Within DFT-PBEsol, Zr2Rh [P6222] is found to have a net magnetic moment μ of 0.00 μB per atom.
Within DFT-r2SCAN, TaW$_{3}$C$_{4}$ [P$\bar{6}$m2, hexagonal] is found to have a net magnetic moment μ of 0.00 μB per atom.
SrCaPd$_{4}$ [F$\bar{4}$3m, cubic] was studied in DFT-r2SCAN, where its E$_{form}$ equals -0.68 eV/atom.
NaSnAs [P63mc] was studied in r2SCAN+rVV10 with independent particles and r2SCAN+rVV10's gap, where absorption reaches 1 per μm (remark: by direct transitions alone, 0.75 eV above the indirect gap), where its photon energy at which the absorption coefficient reaches 1 μm⁻¹ equals 1.48 eV.
ScSbTe [P4/nmm] was studied in r2SCAN+rVV10, where its volume equals 25.2 Å³ per atom.
Within DFT-PBE, TaO$_{2}$(ClO$_{2}$) [P2$_{1}$, monoclinic] is found to have an electronic part of the relative permittivity (ε$_{el}$) of 3.87, a min ω$_{opt}$(Γ) of 47 cm⁻¹, a wavenumber of the highest vibrational mode at the Brillouin zone center with TO–LO splitting of 909 cm⁻¹, a total hyperbolic bandwidth of 570 cm⁻¹ and an ω$_{min}$ of the polar optical modes of 49 cm⁻¹.
CsVF6 [R-3m] was studied in DFT-HSE06, where its calculated bandgap energy equals 5.03 eV.
Within time-dependent r2SCAN, W$_{3}$Pt [P2$_{1}$/m, monoclinic] is found to have an energy of the dominant peak in the electron energy-loss spectrum from time-dependent DFT of 26.5 eV.